[PW91] Na4ICl3 in Pm-3m: calculated band gap Eg = 4.57 eV